Crystal  Case  Functional  Remark  Result
reaction Ni(CH2CHCH2)(Cp)* → Ni(CH2CHCH)(Cp)* + H* on Ni/Si-terminated NiSi(111) precovered with 2.6 Si per nm²  lateral cell area: 1.16 nm²  optB88-vdW//rev-vdW-DF2  the same calculation in rev-vdW-DF2 missed its lab check on clean surfaces' barriers  Ea from the adsorbed reactant 1.03 eV; transition-state energy relative to the gas-phase reactant -0.77 eV
*CH3CHCH2 → *CH2CHCH2 + *H on the Al/Co-terminated CoAl(110) facet  -  optB88-vdW//rev-vdW-DF2  the same calculation in rev-vdW-DF2 missed its lab check  Ea from the adsorbed reactant 0.57 eV; transition-state energy relative to the gas-phase reactant -0.68 eV
dissociation of adsorbed SiH2I2 into adsorbed SiH2I and adsorbed I on the Si-terminated (021) surface of C49-TiSi2 (indexed with a < c < b)  -  rev-vdW-DF2  this method missed its lab check; it probably has a faster way to split; the saddle is mainly another motion than the bond's breaking; further bonds break past the saddle  Ea from the adsorbed reactant 0.03 eV; transition-state energy relative to the gas-phase reactant -0.46 eV
Al–I bond scission on Al-terminated θ-CuAl2(001) (Al(N(CH3)2)3I* → Al(N(CH3)2)3* + I*)  -  optB88-vdW//rev-vdW-DF2  the same calculation in rev-vdW-DF2 missed its lab check  Ea from the adsorbed reactant 0.83 eV